Computed values

1. amorphous InGaZnO4 (a-InGaZnO4), Ga atom (bonded to 4 O; 3.73 Å from the defect) at an O vacancy holding two H (charge +2; as one H on metal and a hydroxyl; the missing O was bonded to 1 In and 2 Ga; nearest metals Ga at 1.9 Å, Ga at 2.1 Å, In at 2.3 Å, Zn at 2.9 Å and Zn at 3.1 Å): DFT-r2SCAN (remark: such values missed their lab check; a learned potential made the glass; includes a lasting rearrangement of the glass; the sign means little, as η is near 1) ⁷¹Ga quadrupolar coupling constant C_Q -6.8 MHz, asymmetry η_Q of the quadrupole coupling tensor 0.90